Within DFT-r2SCAN, Zr6N5 in C2/m is found to have a reflectance at 633 nm of 67 %, a contrast of the reflectance between polarisations at 633 nm of 3 points, a mean ε2 of the transitions between bands from 800 to 2500 nm of 45.9, a mean absorption of a small sphere in water from 700 to 1350 nm of 4.6 μm² per μm³ and a mean absorption of a small sphere in water from 400 to 700 nm of 25.7 μm² per μm³.

Cu2TiTe3 in C2/m (wavelength: 633, thickness: 10) was studied in DFT-PBEsol, where its reflectance at 633 nm equals 45 %, its plasmonic quality −ε1/ε2 at 633 nm equals 0.00, its lightness L* equals 73, its redness a* equals -2, its yellowness b* equals 2 and its chroma C* equals 3.

zinc-blende HgSe in F-43m (wavelength: 633, thickness: 10) was studied in DFT-PBEsol, where its reflectance at 633 nm equals 39 %, its plasmonic quality −ε1/ε2 at 633 nm equals 0.00, its lightness L* equals 67, its redness a* equals 0.00, its yellowness b* equals 8 and its chroma C* equals 8.